{"compound": "RuTaSi", "space_group": "Pnma, #62", "method": "r2SCAN", "formation energy from the elements [eV/atom]": -0.7}
{"compound": "ScInTe3", "space_group": "Cmc21", "method": "r2SCAN+D3(BJ)", "volume per atom [Å^3/atom]": 33}
{"compound": "NiW4", "space_group": "I4/m, #87", "system": "-3% equibiaxial strain in (001)", "method": "r2SCAN", "density of states within about 0.2 eV of the Fermi energy [states/eV per atom]": 0.722, "E(ε) − E(0) [meV per atom]": 27.41, "direction-averaged in-plane stress σip (positive for tension) [GPa]": -9.044}
{"compound": "InGa3P3Sb", "space_group": "P3m1", "method": "PBEsol", "lowest Γ-point phonon frequency excluding acoustic modes (imaginary reported as negative) [cm^-1]": 41.43}
{"compound": "AlZr4N5", "space_group": "R-3m, #166", "method": "MACE-MPA-0 (machine-learned potential)", "Voigt–Reuss–Hill shear modulus [GPa]": 112.4, "Young's modulus (Voigt–Reuss–Hill average) [GPa]": 290.6, "C11 [GPa]": 363.1, "C12 [GPa]": 164.0, "C13 [GPa]": 161.1, "C33 [GPa]": 404.6}
{"compound": "Sn5ZnSe5Te", "space_group": "Pmm2", "method": "SevenNet-l3i5 (machine-learned potential)", "volume per atom [Å^3/atom]": 28}
{"compound": "Zr2Si", "space_group": "P-62m", "method": "LAK", "density of states within about 0.2 eV of the Fermi energy [states/eV per atom]": 0.549}
{"compound": "BaAl2SnO6", "space_group": "P4/mmm", "method": "r2SCAN", "density of states within about 0.2 eV of the Fermi energy [states/eV per atom]": 0.132}
{"compound": "InRbAsH", "space_group": "P6_3mc, #186", "method": "PBEsol", "incompressibility [GPa]": 29}
{"compound": "FeCu2SiS4", "space_group": "Pmn2_1, #31", "system": "+−+− spin arrangement", "method": "HSE06", "theoretical band gap Eg [eV]": 2.1}
{"compound": "Al3In2P4Sb", "space_group": "Imm2, #44", "system": "same cell size and shape as In2Al3As4Sb", "method": "r2SCAN", "Voigt–Reuss–Hill shear modulus [GPa]": 37.96, "Young's modulus (Voigt–Reuss–Hill average) [GPa]": 90.56, "Poisson's ratio (Hill)": 0.193, "longitudinal wave speed cL in a polycrystal [km/s]": 5.328, "shear sound speed (polycrystalline) [km/s]": 3.286}
{"compound": "C4H12Cl2PtS2", "space_group": "P2_1/c, #14", "system": "pressure: 1 GPa", "method": "ωB97X", "theoretical band gap Eg [eV]": 9.2}
{"compound": "Ir7Ti5", "space_group": "P-3m1, #164", "method": "PBEsol", "crystal density [g/cc]": 14.19, "mean NN distance [Å]": 2.633, "length of lattice vector a [Å]": 5.182, "c lattice constant [Å]": 7.975, "average Ir-site bond length (first coordination sphere) [Å]": 2.746}
{"compound": "Zr3SiP", "space_group": "Cmcm, #63", "method": "r2SCAN", "formation energy from the elements [eV/atom]": -1.0}
{"compound": "Ga2InSe4", "space_group": "Pm, #6", "method": "LDA", "remark": "doubtful: it includes the strain energy of another functional's geometry", "formation energy from the elements [eV/atom]": -0.5}
{"compound": "NiAu2Cr", "space_group": "I-4m2, #119", "method": "r2SCAN", "net magnetization [Bohr magnetons per atom]": 0.0}
{"compound": "MoMn5Si2", "space_group": "P-4m2, #115", "method": "LDA", "density of states within about 0.2 eV of the Fermi energy [states/eV per atom]": 1.187, "maximum local spin moment [Bohr magnetons]": 0.000}
{"compound": "TaFeBa2O6", "space_group": "P4/mmm, #123", "system": "+1.6% biaxial (001) strain at constant perpendicular cell length", "method": "r2SCAN", "remark": "not the ground state", "density of states within about 0.2 eV of the Fermi energy [states/eV per atom]": 0.139, "spin polarization P close to the Fermi level [%]": -69.36, "maximum local spin moment [Bohr magnetons]": 4.059, "E(ε) − E(0) [meV per atom]": 7.787, "direction-averaged in-plane stress σip (positive for tension) [GPa]": 5.873}
{"compound": "Ca2SSe", "space_group": "I-42d, #122", "method": "PET-OMat-S (machine-learned potential)", "C44 [GPa]": 9.35, "Poisson's ratio (Hill)": 0.434, "longitudinal wave speed cL in a polycrystal [km/s]": 4.261, "shear sound speed (polycrystalline) [km/s]": 1.454, "elastic-constant Debye temperature TD [K]": 152.7}
{"compound": "FeAs", "space_group": "I4_1md, #109", "method": "PBEsol+SOC", "density of states within about 0.2 eV of the Fermi energy [states/eV per atom]": 0.951, "maximum local spin moment [Bohr magnetons]": 1.796, "largest orbital moment magnitude on any atom [Bohr magnetons]": 0.031, "lab value": "FeAs (MnP type, Pnma): ordered moment = 0.5 μB (for Fe, double-helical magnetic order)"}
{"compound": "Co4CuNi2Pt", "space_group": "P4mm, #99", "method": "HSE06", "remark": "doubtful: the cell isn't fully relaxed", "formation energy from the elements [eV/atom]": -0.1}
{"compound": "PdO2F5", "space_group": "P1, #1", "system": "pressure: 1.5 GPa", "method": "LDA", "volume per atom [Å^3/atom]": 11}
{"compound": "Mo2TiSe3Te3", "space_group": "P3m1", "method": "rev-vdW-DF2", "volume per atom [Å^3/atom]": 23}
{"compound": "Bi2AlS4I", "space_group": "C2/m", "system": "-2% biaxial strain in the (001) plane", "method": "HSE06", "theoretical band gap Eg [eV]": 2.0}